Calculated properties

[LAK on r2SCAN geometries] amorphous InGaZnO4, O atom (neighbours Ga at 1.82 Å (which has 4 O), Zn at 1.91 Å (4 O), In at 2.27 Å (6 O); 1.47 Å from the defect) at an O vacancy (charge +2; the missing O was bonded to 1 In and 2 Ga; nearest metals Ga at 1.9 Å, Ga at 2.2 Å, In at 2.3 Å, Zn at 2.8 Å and Zn at 2.9 Å) (remark: such values missed their lab check; a learned potential made the glass): nuclear quadrupole coupling constant C_Q of ¹⁷O = 4.15 MHz, quadrupole asymmetry parameter η = 0.44
[HSE06 on r2SCAN geometries] amorphous In-Ga-Zn oxide (In:Ga:Zn = 2:1:1), O atom (bonded to 3 In and 1 Zn at 1.93 to 2.49 Å), defect-free, quenched sample 2 (remark: such values missed their lab check; a learned potential made the glass): nuclear quadrupole coupling constant C_Q of ¹⁷O = 1.83 MHz
[DFT (r2SCAN)] indium gallium oxide (amorphous, 3 In per 1 Ga), O atom (bonded to 4 In at 2.16 to 2.30 Å), no defects, quench #3 (remark: such values missed their lab check; a learned potential made the glass): nuclear quadrupole coupling constant C_Q of ¹⁷O = 1.53 MHz, quadrupole asymmetry parameter η = 0.67
[HSE06 on r2SCAN geometries] amorphous In-Ga-Zn oxide (In:Ga:Zn = 1:3:2), O atom (neighbours Ga at 1.82 Å (which has 4 O), Zn at 1.96 Å (5 O), Ga at 2.01 Å (5 O), Zn at 2.28 Å (4 O); 3.37 Å from the defect) at interstitial H (charge -1; as H on metal; nearest metals In at 1.8 Å, Zn at 2.2 Å, Zn at 2.9 Å, Zn at 2.9 Å and Ga at 3.1 Å) (remark: such values missed their lab check; a learned potential made the glass; usually not the lowest form at this charge; includes a lasting rearrangement of the glass): nuclear quadrupole coupling constant C_Q of ¹⁷O = 3.97 MHz, quadrupole asymmetry parameter η = 0.62
[HSE06 on r2SCAN geometries] amorphous InGaZnO_x (In/Ga/Zn molar ratio 5/1/3), O atom (bonded to 2 In, 1 Ga and 1 Zn at 1.86 to 2.54 Å), no defects, quench #3 (remark: such values missed their lab check; a learned potential made the glass): nuclear quadrupole coupling constant C_Q of ¹⁷O = 3.23 MHz
[HSE06 on r2SCAN geometries] amorphous InGaZnO_x (In/Ga/Zn molar ratio 1/1/2), O atom (bonded to 2 Ga and 1 Zn; 1.90 Å from the defect) at interstitial H (charge +1; as a hydroxyl; nearest metals Ga at 2.5 Å, Zn at 2.6 Å, Zn at 2.6 Å, Ga at 2.7 Å and In at 2.7 Å) (remark: such values missed their lab check; a learned potential made the glass): nuclear quadrupole coupling constant C_Q of ¹⁷O = 4.82 MHz
[HSE06 on r2SCAN geometries] indium gallium oxide (amorphous, 1 In per 1 Ga), O atom (bonded to 3 In and 1 Ga; 3.70 Å from the defect) at interstitial H (charge +1; as a hydroxyl; nearest metals Ga at 2.4 Å, Ga at 2.5 Å, In at 2.5 Å, In at 2.6 Å and Ga at 3.1 Å) (remark: such values missed their lab check; a learned potential made the glass): nuclear quadrupole coupling constant C_Q of ¹⁷O = 1.94 MHz
[HSE06 on r2SCAN geometries] amorphous In-Ga-Zn oxide (In:Ga:Zn = 2:1:2), O atom (bonded to 1 In, 1 Ga and 2 Zn; 2.76 Å from the defect) at an O vacancy (charge +2; the missing O was bonded to 2 In and 2 Zn; nearest metals Zn at 1.8 Å, In at 2.3 Å, Zn at 2.9 Å, In at 2.9 Å and Zn at 3.2 Å) (remark: such values missed their lab check; a learned potential made the glass): nuclear quadrupole coupling constant C_Q of ¹⁷O = -2.56 MHz
[HSE06 on r2SCAN geometries] amorphous In-Ga-Zn oxide (In:Ga:Zn = 1:4:1), O atom (bonded to 3 Ga; to 2 In and 1 Ga without the defect; 2.61 Å from the defect) at interstitial H (charge -1; as a hydroxyl; nearest metals Ga at 2.4 Å, Ga at 2.5 Å, In at 2.6 Å, Ga at 2.7 Å and In at 2.9 Å) (remark: such values missed their lab check; a learned potential made the glass; metals trap two of the electrons, and in HSE06 such forms are almost never as stable as charge +1; includes a lasting rearrangement of the glass): nuclear quadrupole coupling constant C_Q of ¹⁷O = 5.51 MHz
[LAK on r2SCAN geometries] amorphous In2O3, O atom (bonded to 3 In; 2.96 Å from the defect) at an O vacancy holding one H (charge +1; as H on metal; the missing O was bonded to 4 In; nearest metals In at 2.2 Å, In at 2.2 Å, In at 2.4 Å, In at 2.6 Å and In at 3.6 Å) (remark: such values missed their lab check; a learned potential made the glass; includes a lasting rearrangement of the glass): nuclear quadrupole coupling constant C_Q of ¹⁷O = 2.81 MHz
[HSE06 on r2SCAN geometries] amorphous In-Ga-Zn oxide (In:Ga:Zn = 4:2:3), O atom (bonded to 1 In and 2 Ga; 3.12 Å from the defect) at interstitial H (charge -1; as H on metal; nearest metals Zn at 1.7 Å, In at 2.0 Å, Zn at 2.4 Å, Ga at 3.2 Å and In at 3.2 Å) (remark: such values missed their lab check; a learned potential made the glass; usually not the lowest form at this charge): nuclear quadrupole coupling constant C_Q of ¹⁷O = 5.34 MHz
[LAK on r2SCAN geometries] amorphous InGaZnO_x (In/Ga/Zn molar ratio 3/1/1), O atom (bonded to 3 Ga at 1.87 to 1.90 Å), no defects, quench #3 (remark: such values missed their lab check; a learned potential made the glass): nuclear quadrupole coupling constant C_Q of ¹⁷O = 5.88 MHz
[LAK on r2SCAN geometries] amorphous InGaZnO_x (In/Ga/Zn molar ratio 3/1/2), O atom (bonded to 3 In; to 3 In and 1 Zn without the defect; 2.51 Å from the defect) at an O vacancy (charge 0; the missing O was bonded to 2 In and 1 Ga; nearest metals Ga at 1.5 Å, In at 1.8 Å, In at 2.5 Å, Ga at 3.4 Å and Zn at 3.5 Å) (remark: such values missed their lab check; a learned potential made the glass): nuclear quadrupole coupling constant C_Q of ¹⁷O = 3.12 MHz